Computed values

ilmenite-type ZnGeO3 in R-3
functional: DFT-r2SCAN
bulk elastic modulus: 195 GPa

Ta₃Nb₃B₄ in Amm2, orthorhombic
functional: DFT-r2SCAN
bulk elastic modulus: 259 GPa

Ba₂CaWN₄ in Fddd, orthorhombic
functional: DFT-r2SCAN
bulk elastic modulus: 84 GPa

Cd₄AsTe₂I in I4̄2m, tetragonal
functional: r²SCAN+rVV10
bulk elastic modulus: 39 GPa